Calculated properties

(10-10) Al3Ge2Mg3Pt surface (space group P-62m, #189), 17.5 Å film by DFT-r2SCAN => electronic DOS in a window of about ±0.2 eV centered on the Fermi energy 0.229 states/eV per atom